PBE0-D3(BJ)//ωB97X-D3(BJ) predicts that the gas-phase dissociative electron attachment e⁻ + V(SH) → V⁻ + SH (remark: not checked against measurements) has an E$_{th}$ (thermochemical, 0 K) of 2.83 eV.

LAK on r2SCAN geometries predicts that a Ga atom (bonded to 4 O; to 5 O without the defect; 3.80 Å from the defect) at interstitial H (charge +1; as a hydroxyl; nearest metals Zn at 2.4 Å, In at 2.6 Å, Ga at 2.6 Å, In at 2.7 Å and In at 2.8 Å) in amorphous InGaZnO_x (In/Ga/Zn molar ratio 10/1/1) (remark: such values missed their lab check; a learned potential made the glass) has a ⁷¹Ga quadrupolar coupling constant C_Q of 20.7 MHz.

r2SCAN+rVV10 predicts that adsorbed H$_2$O$_2$ on alpha-cristobalite SiO$_2$(101), 4.9 single SiOH/nm² (coverage 0.61 × 10¹⁴ cm⁻², molecular state) has an E$_{def}$,surf of 0.22 eV, a deformation energy of the adsorbate of 0.02 eV, a ΔE$_{int}$ of the deformed adsorbate and slab of -0.99 eV, an adsorption energy contribution from nonlocal vdW correlation of -0.10 eV, a ΔE$_{ZPE}$ on adsorption of 0.08 eV and a harmonic wavenumber of the highest-frequency adsorbate mode of 3751 cm-1.

transition-state theory on r2SCAN+rVV10 gives the reaction Hf(OtBu)4 → Hf(OtBu)3* + OtBu* (Hf(OtBu)4 = tetrakis(tert-butoxo)hafnium) at a full inhibitor layer of 3-hexyne (bound by hexyne → C6H9* + ½ H2; 3.2 per nm²) on clean Ru(0001) surface (1.57 nm² surface unit cell, gas-phase pressure of 10 Pa) (remark: not checked against measurements; from a constrained structure, not a true saddle; the final products' energy is unknown; the inhibitors move aside, over an unknown barrier; with estimated vibrations) a log10 of the net rate per site in s⁻¹ at 150 °C, ignoring competing reactions of -55.6, a log10 of the net rate per site in s⁻¹ at 250 °C, ignoring competing reactions of -46.0 and a log10 of the net rate per site in s⁻¹ at 350 °C, ignoring competing reactions of -39.4.